First-principles data

[ωB97M-V/SMD//B3LYP-D4 with 12 explicit outer waters] aqueous [SiO2(C2H3O2)(OH)]²⁻, tetrahedral, singlet, ligand bound by 1 carboxyl O; ligand, in any protonation state: acetate: total charge on the outer waters from IAO population analysis = -0.71 e
[RPBE//rev-vdW-DF2] CH₃CH(CH₃)CH₃* formation via Ru(CH₃CH(CH₂)CH₃)Cl(CO)₃* + H* → RuCl(CO)₃* + CH₃CH(CH₃)CH₃* on the RuAl(100) surface terminated by aluminum (remark: this method puts whole depositions too far uphill): reaction energy at infinite separation of the adsorbed species = -0.99 eV